Calculations on the Cr2Al3 (001) surface (P4132) (9.7 Å thick film) with PBEsol (remark: doubtful) yield a specific surface energy of 2.00 J m⁻².
With PET-OMat-S (machine-learned potential), we obtain for the TiPtCuAl (110) surface (F-43m) (4.3 Å thick film) a specific surface energy of 1.58 J m⁻².
Calculations on the TaWMo2 (010) surface (Immm) (9.0 Å thick film) with LDA (remark: doubtful: it includes the strain energy of another functional's geometry) yield a specific surface energy of 3.23 J m⁻².
Calculations on the TaTi2O6 (001) surface (P42/mnm) (8.9 Å thick film) with r2SCAN+D3(BJ)-ATM yield a specific surface energy of 1.42 J m⁻².
Calculations on the (11-20) surface of Ag2CuAl2 (R3m) (7.1 Å film) with EAM (force field) yield a specific surface energy of 1.18 J m⁻².
With r2SCAN+rVV10, we obtain for the V2Cr2GaSe8 (110) surface (Imm2) (15.1 Å thick film) (remark: doubtful: it includes the strain energy of another functional's geometry) a specific surface energy of 0.43 J m⁻².
With r2SCAN, we obtain for the Ni3AuSn6 (11-20) surface (R-3m) (8.5 Å thick film) a specific surface energy of 0.83 J m⁻².
With HSEsol, we obtain for the WMoCrC3 (11-20) surface (P3m1) (7.1 Å thick film) (remark: doubtful: it includes the strain energy of another functional's geometry) a specific surface energy of 3.95 J m⁻².
With mBEEF, we obtain for the AuSnBi2 (100) surface (Pmmn) (7.8 Å thick film) (remark: doubtful: it includes the strain energy of another functional's geometry) a specific surface energy of 0.42 J m⁻².
With HSE06, we obtain for the V6Mo (100) surface (C2/m) (4.4 Å thick film) (remark: doubtful: it includes the strain energy of another functional's geometry) a specific surface energy of 2.84 J m⁻².
Calculations on the tetragonal rutile SnO2 (101) surface (10.7 Å thick film) with SevenNet-0+D3(BJ) (machine-learned potential) yield a specific surface energy of 1.61 J m⁻².
Calculations on the (001) surface of BaNCOI (Pnma) (11.8 Å film) with PBEsol yield a specific surface energy of 0.31 J m⁻².
With r2SCAN, we obtain for the Au6Cu3Ga2 (100) surface (P-1) (4.6 Å thick film) a specific surface energy of 0.99 J m⁻².
With r2SCAN, we obtain for the ScAg2Zn (110) surface (Cmcm) (10.2 Å thick film) a specific surface energy of 1.08 J m⁻².
Calculations on the Ca2ZnNAs (010) surface (P21/m) (7.6 Å thick film) with N12 (remark: doubtful: it includes the strain energy of another functional's geometry) yield a specific surface energy of 0.91 J m⁻².
Calculations on the WSi2C3 (100) surface (Imm2) (9.1 Å thick film) with PET-OMat-S (machine-learned potential) yield a specific surface energy of 1.82 J m⁻².